Computed values

Calculations on ZrRuFeSn (space group P42/mmc) with r²SCAN yield an energy per atom referenced to the F-43m atomic arrangement of 7.038 meV/atom.

With HSE, we obtain for Zr2AgNi3In2 (space group P-4m2) (ε_[001] = +3%, uniaxial) a volume of 16.5 Å3/atom.

With r²SCAN, we obtain for CrHfF6 (space group I4/mmm) (remark: doubtful) a hole effective mass m_h* harmonically averaged over directions of 2.287 m₀.

Calculations on BaOsF6 (space group R-3m) with GGA-PBEsol yield a volume of 14.6 Å3/atom.

With GGA-PBEsol, we obtain for MnFe5Ga4 (space group P4/mmm) ([100]–[001] shear strain: +3.38%) a mean nearest-neighbour (NN) spacing of 2.434 angstrom and a shortest center-to-vertex distance in the Fe coordination polyhedron of 2.387 angstrom.

With LDA, we obtain for Ir3WO8 (space group Immm) a density of states within about 0.4 eV of the Fermi energy of 0.445 states/eV per atom, an electron spin polarization in an energy window around E_F of 0.51 % and a maximum local spin moment of 0.073 Bohr magnetons.

With optB88-vdW, we obtain for Ge5Te6 (space group R-3m) (under biaxial strain of +2% in the (0001) plane, other dimensions fixed) a density of states within about 0.4 eV of the Fermi energy of 0.532 states/eV per atom.

Calculations on GaSc3N4 (space group Imm2) with r²SCAN yield a ΔE_f of -1.63 eV per atom.